Simulation summary

When ordered Si0.5Ge0.5O2 in P6_3mc, no. 186 is calculated with rSCAN (remark: doubtful: it includes the strain energy of another functional's geometry), the energy of mixing ΔE_mix (reference states: SiO2 and GeO2, both in space group P63/mmc) is 6.330 meV/atom. We ran DFT (LDA) on ordered Si0.75Ge0.25O2 in P3m1, no. 156 (remark: doubtful: the cell and its end members may not have kept one structure) and found that its energy of mixing ΔE_mix (reference states: SiO2 and GeO2, both in space group P63/mmc) is 9.643 meV/atom.